When a Ga atom (with a share of the trapped electrons; neighbours O at 1.84, 1.97 and 1.98 Å; nearest metal In at 2.93 Å; 1.61 Å from the defect) at an O vacancy (charge 0; the missing O was bonded to 1 In, 1 Ga and 1 Zn; nearest metals Ga at 1.6 Å, In at 2.4 Å, Zn at 2.5 Å, Zn at 2.8 Å and In at 3.0 Å) in InGaZnO₄ (amorphous, quench rate = 270 K/ps) is calculated with LAK ΔSCF on r²SCAN geometries (remark: not checked against measurements; a learned potential made the glass; it may ionize in a larger cell), the XPS chemical shift ΔEb of the Ga 2p level relative to its mean in the defect-free film is -0.92 eV.